compound, space group, functional, absorptive part ε_2 of the interband dielectric function averaged from 800 to 2500 nm
La2CoRu2, Immm, r2SCAN, 37
MgIrAs, P-62m, r2SCAN, 11
scandium iron ruthenium carbide (ScFe₂RuC), P4/mmm, r2SCAN, 27
intermetallic Zr₃NiRu₂Ga₃, P6̄2m, r2SCAN, 37